formula, method, remark, result
gas-phase reaction GeH3(NEtMe) → GeH2 + HNEtMe, r2SCAN-D4//PBE0-D3(BJ), not checked against measurements, reaction enthalpy at 298 K 158.4 kJ/mol
gas-phase reaction CoI2 → Co + I2, ωB97M-V//PBE0-D3(BJ), not checked against measurements; spin-orbit coupling is treated only roughly, reaction enthalpy at 298 K 370.8 kJ/mol
gas-phase reaction CH3CH2CH3 → C2H5 + CH3, r2SCAN-D4//PBE0-D3(BJ), -, reaction enthalpy at 298 K 335.0 kJ/mol
vapor-phase conversion of RuOF₄ and AlCl₃ into RuOClF₃ and AlCl₂F by exchange of ligands, ωB97M-V//ωB97X-D3(BJ), not checked against measurements, reaction enthalpy at 298 K -60.6 kJ/mol; Gibbs energy of reaction at 100 °C and 1 bar -67.9 kJ/mol; Gibbs energy of reaction at 200 °C and 1 bar -69.9 kJ/mol; Gibbs energy of reaction at 300 °C and 1 bar -71.8 kJ/mol; Gibbs energy of reaction at 400 °C and 1 bar -73.8 kJ/mol
gas-phase ligand exchange Mo(CH2CHCH2)Cp(CO)2 + AlCl3 → Mo(CH2CHCH2)Cl(CO)2 + AlCpCl2, ωB97M-V//ωB97X-D3(BJ), not checked against measurements, reaction enthalpy at 298 K 171.4 kJ/mol; Gibbs energy of reaction at 100 °C and 1 bar 156.5 kJ/mol; Gibbs energy of reaction at 200 °C and 1 bar 152.7 kJ/mol; Gibbs energy of reaction at 300 °C and 1 bar 148.9 kJ/mol; Gibbs energy of reaction at 400 °C and 1 bar 145.2 kJ/mol
gas-phase reaction Ba(NEt2)2 → Ba(NHEt)(NEt2) + C2H4, PBE0-D3(BJ), not checked against measurements, reaction enthalpy at 298 K 94.8 kJ/mol; reaction entropy at 298 K and 1 bar 167 J/(mol K)
the gas-phase abstraction BBr3 + CH3 → BBr2 + CH3Br, CCSD(T)//ωB97X-D3(BJ), -, reaction enthalpy at 298 K 122.8 kJ/mol
the gas-phase insertion MoH2Cp2 + SiF2 → MoH(SiHF2)Cp2, PW6B95-D3(BJ)//ωB97X-D3(BJ), the same calculation in ωB97M-V missed its lab check on transition metals' reaction enthalpies, reaction enthalpy at 298 K -202.6 kJ/mol